Pb4Al2Zr8MgN4 in Pm by DFT (PBEsol) → heat of formation -0.96 eV atom⁻¹
PbBaRbF5 in Cc by r2SCAN+U → heat of formation -3.20 eV atom⁻¹
Sc2Co3Si3O12 in Ia-3d by r2SCAN+U → heat of formation -2.72 eV atom⁻¹
PdCs2Te2 in C2/m by HSEsol → heat of formation -0.99 eV atom⁻¹
Sr4HfTi2O10 in Cmcm by hybrid DFT (HSE06) → heat of formation -3.26 eV atom⁻¹
GdBiV5O18P in P1 by DFT (r2SCAN) → heat of formation -2.50 eV atom⁻¹
MgWN2 in P31 by DFT (r2SCAN) → heat of formation -0.86 eV atom⁻¹
Ca4Ga7AlO16 in Pm by DFT (r2SCAN) → heat of formation -2.55 eV atom⁻¹
CuTmSrS3 in Cmcm by DFT (r2SCAN) → heat of formation -1.96 eV atom⁻¹
Zr11Hg4N10 in P-3m1 by DFT (r2SCAN) → heat of formation -1.57 eV atom⁻¹
boron trioxide in P-6, no spin by DFT (r2SCAN) → heat of formation -2.50 eV atom⁻¹ [experiment: B2O3 (phase not stated): formation enthalpy -1263.6 kJ/mol, or -2.6193 eV/atom (298 K)]
silica in C2/m by BEEF-vdW → heat of formation -2.76 eV atom⁻¹ [experiment: SiO2 (alpha quartz, P3121): formation enthalpy -910.94 kJ/mol]
SrCaBN2Cl in P21/m by DFT (r2SCAN) → heat of formation -1.73 eV atom⁻¹
LiSbTe2 in R-3m by r2SCANh → heat of formation -0.51 eV atom⁻¹
VSn2La12NaO24 in P1 by DFT (r2SCAN) → heat of formation -3.23 eV atom⁻¹
Pt7Te2 in R32 by r2SCAN+D4 → heat of formation -0.01 eV atom⁻¹
Ca4GeSeS4 in C2/m by r2SCAN+rVV10 → heat of formation -2.01 eV atom⁻¹
HgTa28Te4Se4 in P4mm by r2SCAN+rVV10 → heat of formation -0.23 eV atom⁻¹
Zr2MgO5 in Cmcm by hybrid DFT (HSE06) → heat of formation -3.37 eV atom⁻¹
Ga6Te5Se in P-1 by r2SCAN+rVV10 → heat of formation -0.45 eV atom⁻¹
MgY2GeO6 in P21/c by HSEsol → heat of formation -3.10 eV atom⁻¹
Bi6Al2Mn7 in C2/m by DFT (r2SCAN) → heat of formation 0.01 eV atom⁻¹
Sn5O8 in P21/c by r2SCAN+rVV10 → heat of formation -1.79 eV atom⁻¹
NiRh3 in Cmcm by DFT (r2SCAN) → heat of formation 0.03 eV atom⁻¹